DFT results

r²SCAN+rVV10 gives FrAuNpTe3 in Cmcm a ⟨q_Bader⟩(Fr) of 0.78 e, a ⟨q_Bader⟩(Au) of -0.39 e, a ⟨q_Bader⟩(Np) of 1.70 e and a ⟨q_Bader⟩(Te) of -0.70 e.
DFT (r2SCAN) predicts that Ba2VN3 in Cmce has a ⟨q_Bader⟩(Ba) of 1.42 e, a ⟨q_Bader⟩(V) of 1.88 e and a ⟨q_Bader⟩(N) of -1.57 e.
r²SCAN+rVV10 predicts that La4Pt2I3 in P-3m1 has a ⟨q_Bader⟩(La) of 1.55 e, a ⟨q_Bader⟩(Pt) of -2.00 e and a ⟨q_Bader⟩(I) of -0.73 e.
DFT (r2SCAN) gives zirconium diantimonide in I4/mcm a ⟨q_Bader⟩(Zr) of 1.31 e and a ⟨q_Bader⟩(Sb) of -0.66 e.
r²SCAN+U+rVV10 gives HgMn2SnCl8 in P2/m a ⟨q_Bader⟩(Hg) of 0.97 e, a ⟨q_Bader⟩(Mn) of 1.47 e, a ⟨q_Bader⟩(Sn) of 1.37 e and a ⟨q_Bader⟩(Cl) of -0.66 e.
r²SCAN+rVV10 gives RbPaSeS2 in P4/mmm a ⟨q_Bader⟩(Rb) of 0.85 e, a ⟨q_Bader⟩(Pa) of 2.29 e, a ⟨q_Bader⟩(Se) of -1.02 e and a ⟨q_Bader⟩(S) of -1.06 e.
DFT (r2SCAN) predicts that La6In2CO in Fm-3m has a ⟨q_Bader⟩(La) of 1.24 e, a ⟨q_Bader⟩(In) of -1.94 e, a ⟨q_Bader⟩(C) of -2.08 e and a ⟨q_Bader⟩(O) of -1.48 e.
DFT (r2SCAN) predicts that Sc4RhGe8 in Pmm2 has a ⟨q_Bader⟩(Sc) of 1.54 e, a ⟨q_Bader⟩(Rh) of -1.07 e and a ⟨q_Bader⟩(Ge) of -0.63 e.
DFT (r2SCAN) predicts that Ti3NbAl2C2 in P3m1 has a ⟨q_Bader⟩(Ti) of 1.45 e, a ⟨q_Bader⟩(Nb) of 1.03 e, a ⟨q_Bader⟩(Al) of -0.69 e and a ⟨q_Bader⟩(C) of -2.00 e.
r²SCAN+rVV10 gives C14H12N6S2 in P-1 a ⟨q_Bader⟩(C) of 0.28 e, a ⟨q_Bader⟩(H) of 0.11 e, a ⟨q_Bader⟩(N) of -0.97 e and a ⟨q_Bader⟩(S) of 0.25 e.
DFT (r2SCAN) predicts that Sc2Mn3Si in C2 has a ⟨q_Bader⟩(Sc) of 1.43 e, a ⟨q_Bader⟩(Mn) of -0.51 e and a ⟨q_Bader⟩(Si) of -1.35 e.
DFT (r2SCAN) gives Ca4Ta2O9 in P21/c a ⟨q_Bader⟩(Ca) of 1.60 e, a ⟨q_Bader⟩(Ta) of 2.98 e and a ⟨q_Bader⟩(O) of -1.37 e.
r²SCAN+rVV10 gives Cs2TlTeSe in P21/m a ⟨q_Bader⟩(Cs) of 0.76 e, a ⟨q_Bader⟩(Tl) of 0.34 e, a ⟨q_Bader⟩(Te) of -0.76 e and a ⟨q_Bader⟩(Se) of -1.11 e.
r²SCAN+rVV10 gives Cs2Ga2P2S9 in Pmn21 a ⟨q_Bader⟩(Cs) of 0.85 e, a ⟨q_Bader⟩(Ga) of 1.30 e, a ⟨q_Bader⟩(P) of 1.66 e and a ⟨q_Bader⟩(S) of -0.84 e.
DFT (r2SCAN) gives MgNi2Ga3 in Cmcm a ⟨q_Bader⟩(Mg) of 1.56 e, a ⟨q_Bader⟩(Ni) of -0.79 e and a ⟨q_Bader⟩(Ga) of 0.01 e.
r²SCAN+rVV10 gives NaOsH2Cl8 in C2/m a ⟨q_Bader⟩(Na) of 0.89 e, a ⟨q_Bader⟩(Os) of 1.73 e, a ⟨q_Bader⟩(H) of 0.36 e and a ⟨q_Bader⟩(Cl) of -0.42 e.